Calculated properties

Cu (111), bare, bis(cyclopentadienyl)ruthenium adsorbed on a full inhibitor layer of acetic acid (bound by AcOH → C2H3O2* + ½ H2; 6.7 per nm²), less one molecule per cell,, lateral cell area: 1.48 nm² by transition-state theory on r2SCAN+rVV10 (remark: not checked against measurements; with estimated vibrations) => Arrhenius activation energy of molecular desorption (250 °C) 0.53 eV, log10 of the prefactor of molecular desorption in s⁻¹ (250 °C) 16.3, log10 of the rate constant of molecular desorption in s⁻¹ (150 °C) 10.0, log10 of the rate constant of molecular desorption in s⁻¹ (250 °C) 11.2, log10 of the rate constant of molecular desorption in s⁻¹ (350 °C) 12.0
Si vacancy close to the interface of a Si0.5Ge0.5 epilayer pseudomorphically strained to Si(001), 3.4 Å into the Si from interface 1, Si coordination 4 by r²SCAN (remark: one site in one model; shallow levels aren't counted; the defect moves or rebonds away from this site) => stable charge with the Fermi level at the VBM of Si0.5Ge0.5 0.00 e, stable charge with the Fermi level at the CBM of Si0.5Ge0.5 -2 e
Ga(NMe2)3 adsorbed on hydroxylated β-Ga2O3(010), with 5.8 terminal OH and 5.8 bridging OH per nm², coverage 0.73 per nm², reacted: GaC6H19N3 (with H from the surface, on Ga and O) by r2SCAN+rVV10 (remark: not checked against measurements; counts from the monomer, though the vapour can be largely dimers; other products may be lower) => reactive adsorption energy from the gas (negative if exothermic) -2.68 eV
a-HfO2 surface, F surface density 6.7 nm⁻², reaction HfCl* + 3 F* → Hf vacancy + HfF3Cl(g) at a top Hf atom (originally bonded to 5 F and 1 O), lateral cell area of 1.19 nm² by rev-vdW-DF2//r2SCAN+rVV10 (remark: not checked against measurements; one patch of a glass that a learned potential made; the surface is metastable, as it has a lower form) => desorption energy of the etch product 3.36 eV
SiO2(101) (α-cristobalite, OSiMe3: 2.4 nm⁻², OH: 2.4 nm⁻²), surface C atom (bonded to 3 H, and to C of the adsorbate; 0.2 Å below the adsorbate-free surface's top heavy atom) beside reacted acetic acid (turned into C3H7O2 (with CH3 from the slab, on Si)), θ = 0.61 nm⁻² by HSE06 ΔSCF on r2SCAN+rVV10 geometries (remark: its lab check passed, but had no case like this; one of several forms of this termination; other products may be lower) => core-level C 1s binding energy (from the vacuum level of the adsorbate-free surface, calibrated to one measured line) 289.78 eV
aqueous oxidation of the Si-Si bond of SiH2-Si on an edge of a ten-atom cage cut from silicon and capped with H, as on a (100) face (a cluster model of silicon) by peracetic acid, single-step oxidation in 1 M etchant, 3 extra water molecules treated explicitly by PBE0-D3(BJ)/SMD//B3LYP-D4 (remark: this method missed its lab check) => Gibbs energy of the reactant complex relative to the separated reactants (25 °C) 22.2 kJ/mol, Gibbs energy of the transition state relative to the separated reactants (2 Si-O bonds form, Si-Si breaks, O-O breaks and H transfer, 25 °C) 105.6 kJ/mol, Gibbs energy of the product complex relative to the separated reactants (25 °C) -420.4 kJ/mol
α-Al2O3 (R-3c), N on O's site, charge -1, atom: Al with 1 N at 1.82 Å and 5 O at 1.88 to 2.03 Å, 1.8 Å from the defect by HSE06 ΔSCF on r2SCAN geometries (remark: such values missed their lab check, which had only other elements) => core-level Al 2p binding-energy shift (relative to the perfect crystal) -1.17 eV
Ru (0001), bare, reaction CH3S* → CH3* + S* at a full inhibitor layer of methanethiol (bound by MeSH → CH3S* + ½ H2; 6.3 per nm²), lateral cell area: 1.57 nm² by r2SCAN+rVV10 => S-C distance at the transition state (a bond that the reaction breaks) 2.19 Å, lower bound on the transition state's imaginary frequency 342 cm-1, zero-point correction to the activation barrier -0.06 eV
Nd-doped zinc-blende AlN (33.3% of cations replaced), stress-free, Al32Nd16N48 SQS supercell, one configuration by r2SCAN+rVV10 => mean Bader charge of Al 2.47 e, mean Bader charge of Nd 1.81 e, mean Bader charge of N -2.25 e
Cu2O(100) slab with 5.6 bridge-bonded OH per nm² (native Cu oxide model), reaction SiMe3(NMe2) → SiMe3* + NMe2* (with further changes of bonds; SiMe3(NMe2) = (dimethylamino)trimethylsilane), 1.43 nm² surface unit cell, gas-phase pressure of 10 Pa by transition-state theory on rev-vdW-DF2//r2SCAN+rVV10 (remark: this method missed its lab check on sticking probabilities; with estimated vibrations) => log10 of the rate constant of the reaction from the adsorbed state in s⁻¹ (250 °C) -3.6
x = 1.5 composition of a-SiOₓ modeled by Si44O66, one H2 molecule, static geometry at the minimum-energy site of one simulation cell, centre 2.98 Å from the closest atom of the guest-free glass, closest contact H···O = 2.61 Å by r2SCAN+rVV10 (remark: the glass is a bond-switching model) => Bader charge of the molecule 0.00 e, bond length in the molecule 0.747 Å, largest displacement of an atom of the glass 0.02 Å, strain energy of the glass 0.00 eV
(2×1)-O/W(110) with 1/2 ML of O at 3-fold sites, reaction BuSH → SBu* + H* (by S-H scission, on the surface's metal atoms; BuSH = butanethiol), lateral cell area: 1.13 nm² by optB88-vdW//r2SCAN+rVV10 (remark: r2SCAN+rVV10 missed its lab check on barriers) => activation barrier (from the adsorbed state) 0.41 eV, transition-state energy (relative to the separated reactants) -0.92 eV
pair of neutral Si and V atoms in vacuum, zero of energy at infinitely separated atoms, lowest electronic state obtained by scalar-relativistic PBE0 (remark: not checked against measurements) => interaction energy (0.45 Å apart) 938.2 eV, interaction energy (0.5 Å apart) 697.0 eV, interaction energy (0.6 Å apart) 414.9 eV, interaction energy (0.7 Å apart) 266.0 eV, interaction energy (0.8 Å apart) 172.9 eV, interaction energy (0.9 Å apart) 107.8 eV
amorphous InGaZnO_x (In/Ga/Zn molar ratio 3/1/1), In atom (bonded to 6 O at 2.05 to 2.62 Å), pristine structure from quench run 1 by LAK on r2SCAN geometries (remark: such values missed their lab check, which had only other elements; a learned potential made the glass) => quadrupole coupling C_Q of ¹¹⁵In 212 MHz
c-elemental silicon, interstitial Ge, net spin moment: 1 μB for charge +1, 0 μB for charge 0, metastable defect configuration for charge +1 by r²SCAN (remark: one charge is never the lowest (negative U); one vibration describes it poorly; from an extrapolated curve; such barriers missed their lab check, and real ones can be far lower) => classical capture barrier from the configuration-coordinate curves (electron capture at charge +1) 0.26 eV
gas-phase reaction HfF4(OH2) → HfF4 + H2O by r2SCAN-D4//PBE0-D3(BJ) (remark: not checked against measurements) => bond dissociation enthalpy at 298 K 72.6 kJ/mol
gaseous MoCp, name: (cyclopentadienyl)molybdenum by PBE0-D3(BJ)//ωB97X-D3(BJ) => electronic energy of the doublet relative to the sextet 0.37 eV, electronic energy of the quartet relative to the sextet 0.27 eV
near-interfacial V_O defect with one N atom added, a-HfO2 on a-In3GaZn2O8, within non-crystalline In3GaZn2O8, 0.5 Å from interface no. 1 by r²SCAN (remark: one site in one model; a lower structure may be missing; includes a wider rearrangement of the stack; not checked against measurements) => binding energy (positive if bound) relative to a free N atom (charge +2 before and after) 2.81 eV, binding energy (positive if bound) relative to a free N atom (Fermi level at the VBM of amorphous In3GaZn2O8) 3.89 eV
water attack on cluster-modeled SiGe (Ge(OH)3-SiH3) with Ge-Si bond rupture in aqueous solution, associative mechanism, in pure water, 3 extra water molecules treated explicitly by B3LYP-D4/C-PCM (remark: this method missed its lab check; ωB97M-V's barriers for Ge and SiGe are far above those from measured etch rates) => Gibbs energy rise at 25 °C (between the two points that set ωB97M-V's barrier) 184.4 kJ/mol
niobium trialuminide (I4/mmm), TiAl3 prototype, Pearson symbol tI8 by PBEsol + defect scattering theory (remark: not checked against measurements; only the initial slope, as a whole at.% may add far less) => residual resistivity per at.% of excess Al (dilute limit, with Nb vacancy as the compensating defect) 126 μΩ cm
decomposition of adsorbed Ir(CH2CCH2)(CO)3 to adsorbed Ir(CO)3 and adsorbed CH2CCH2 on the Ir(111) surface by rev-vdW-DF2 (remark: a lower path, on which other bonds change too, may exist) => Ir-C distance in the transition state (breaking bond) 3.55 Å, magnitude of the transition state's imaginary frequency (rigid slab) 119 cm-1, net Bader charge on the adsorbate in the transition state -0.30 e, zero-point correction to the forward barrier -0.05 eV
pair of neutral Li and Mg atoms in vacuum, spin-polarized (unrestricted), lowest state found by scalar-relativistic r2SCAN => net number of unpaired spins (0.6 Å apart) 1, net number of unpaired spins (0.7 Å apart) 1, net number of unpaired spins (0.8 Å apart) 1, net number of unpaired spins (0.9 Å apart) 1, net number of unpaired spins (1 Å apart) 1, net number of unpaired spins (1.1 Å apart) 1
monoclinic zirconium oxide (P2_1/c), interstitial Ag, in the lowest-energy configuration along its migration path by HSE (remark: a rival form or path lies close; not checked against measurements) => lowest principal value of the elastic dipole (positive if it expands the crystal) (charge +1, Fermi level at the valence band top) 8.4 eV, middle principal value of the elastic dipole (positive if it expands the crystal) (charge +1, Fermi level at the valence band top) 15.2 eV, highest principal value of the elastic dipole (positive if it expands the crystal) (charge +1, Fermi level at the valence band top) 18.7 eV
non-crystalline Ga-Zn oxide of metal composition Ga:Zn = 1:2, O atom (bonded to 2 Ga and 1 Zn; to 2 Ga and 2 Zn without the defect; 3.46 Å from the defect) at an O vacancy holding one H (charge -1; as H on metal; the missing O was bonded to 1 Ga and 3 Zn; nearest metals Zn at 1.5 Å, Zn at 1.6 Å, Zn at 1.8 Å, Zn at 2.0 Å and Zn at 3.3 Å) by LAK on r2SCAN geometries (remark: such values missed their lab check; a learned potential made the glass; metals trap two of the electrons, and in HSE06 such forms are almost never as stable as charge +1) => quadrupole coupling C_Q of ¹⁷O 4.49 MHz